Simulation summary

At the GGA-PBEsol level, NbNiB2 (Pnma) (r2SCAN structure, axes b < a < c) shows a Sharvin conductance per unit area through the (001) plane of 0.206 ×10¹⁵ S/m², a Sharvin conductance per unit area through the (100) plane of 0.435 ×10¹⁵ S/m², a Sharvin conductance per unit area through the (010) plane of 0.382 ×10¹⁵ S/m², a Sharvin conductance per unit area through the (110) plane of 0.366 ×10¹⁵ S/m², a Sharvin conductance per unit area through the (101) plane of 0.378 ×10¹⁵ S/m² and a Sharvin conductance per unit area through the (011) plane of 0.364 ×10¹⁵ S/m².